First-principles data

Crystal, Symmetry, Method, Result
Lu2Fe3Ru, P63/mmc, r²SCAN, modulus of rigidity 48 GPa; Young modulus 127 GPa
Li2CoO2, P-3m1, r²SCAN+U, bulk modulus K 125 GPa
AgCu2Se2, Pmma, r²SCAN, cell volume per atom 19.1 A^3/atom
Cs9SrW5TcO24, P1, HSE, net magnetization 0.00 μB/atom